With HSE06 trap levels in multiphonon rate equations with Poisson's equation, we obtain for HfO₂:Zr (6 nm, uncomplexed Zr) on SiO₂ (1.25 nm) a log10 of the gate threshold voltage drift in mV of 0.726.